When orthorhombic Ag2Zr(SeO3)2F2 (space group Cmce) is calculated with r²SCAN, the conduction-band effective mass is 1.00 m0.
When triclinic C22H24N6O12Zn2 (space group P-1) is calculated with r²SCAN+rVV10, the conduction-band effective mass is 13.00 m0.
We ran r²SCAN+rVV10 on tetragonal Cs3Cd2Cl7 (space group I4/mmm) and found that its conduction-band effective mass is 0.49 m0.
We ran r²SCAN on orthorhombic CaLa3VO8 (space group Cmcm) and found that its conduction-band effective mass is 5.40 m0.
When triclinic C17H16N2S (space group P-1) is calculated with r²SCAN+rVV10, the conduction-band effective mass is 4.40 m0.
When tetragonal Ba8P5I (space group I-4) is calculated with r²SCAN+rVV10, the conduction-band effective mass is 0.61 m0.
When monoclinic Na2CrF4 (space group P21/c) is calculated with r²SCAN+U, the conduction-band effective mass is 0.90 m0.
When monoclinic C4H2Cl2N4O3 (space group P21/c) is calculated with r²SCAN+rVV10, the conduction-band effective mass is 29.00 m0.